Simulation summary

With LDA, we obtain for LiZrIrSi (space group F-43m) a hole mass (harmonic mean over directions) of 0.660 m_e.
With r²SCAN+D3(BJ), we obtain for HgMg3S3Se (space group R3m) a hole mass (harmonic mean over directions) of 0.475 m_e.
With r2SCAN, we obtain for Cs2Pb2I3Cl2Br (space group Amm2) a hole mass (harmonic mean over directions) of 0.233 m_e and a highest zone-centre vibration of the computed cell of 215.7 cm⁻¹.
Calculations on Rb2PdCl4 (space group P4/mmm) (same cell size and shape as K2PdCl4) with PBEsol (remark: doubtful) yield a hole mass (harmonic mean over directions) of 2.609 m_e.
With AM05, we obtain for Ba6Se3Te2S (space group C2/m) a hole mass (harmonic mean over directions) of 0.471 m_e.
Calculations on Ba2CaPbSe4 (space group P2/m) with LDA (remark: doubtful) yield a hole mass (harmonic mean over directions) of 0.508 m_e.
With OFR2, we obtain for Be4ZnCdSe6 (space group P1) a hole mass (harmonic mean over directions) of 0.378 m_e and an energy of mixing from Be2ZnSe3 and Be2CdSe3 in the Cc structure of 5.218 meV/atom.
With PBEsol, we obtain for Na2CdSiSe4 (space group I-4) a hole mass (harmonic mean over directions) of 1.051 m_e, a shear modulus (Hill average) of 6.32 GPa, a Young's modulus (Hill average) of 17.54 GPa, an elastic constant C11 of 51.90 GPa and an elastic constant C12 of 23.76 GPa.